α-cristobalite SiO2(101) with 4.9 single silanols per nm², band of the torsion of OH bonded to Si (one mode per cell) at the reacting site after the step O-HfCl3* + MeNH2 → O-HfCl2(NHMe)* + HCl (earlier: HfCl4 binds at O-H and loses Cl as HCl), 1.6 nm² cell; rev-vdW-DF2 (remark: such values missed their lab check in r2SCAN+rVV10; the product may have lower forms); wave number (harmonic) 844 cm⁻¹